{"compound": "polar orthorhombic (Pca21) ZrO2 with Y on 12.5% of the cation sites and compensating vacancies on 3.12% of the O sites, with the dopants filling adjacent cation planes in turn, normal to the polar phase's b axis", "system": "stress-free, Zr28Y4O62 cell, single domain, axis 1 the long one and 3 along the polarization as counted from fluorite", "method": "r2SCAN", "remark": "not checked against measurements; the polar phase is strongly distorted; functionals disagree widely", "d33 [pm/V]": 0.2, "effective piezoelectric coefficient d33,f of a clamped film along c [pm/V]": -0.91}
{"compound": "wurtzite Al0.67Sc0.33N with Ca on 6.25% of the cation sites and compensating vacancies on 2.08% of the N sites", "system": "no applied stress, one SQS realization with cell contents Al29Sc16Ca3N47, uniformly poled (one domain)", "method": "r2SCAN", "remark": "the same calculation in r2SCAN+rVV10 missed its lab check", "d33 [pm/V]": 21.8, "d31 [pm/V]": -8.0, "d15 [pm/V]": -3.3, "effective piezoelectric coefficient d33,f of a clamped film along c [pm/V]": 12.19}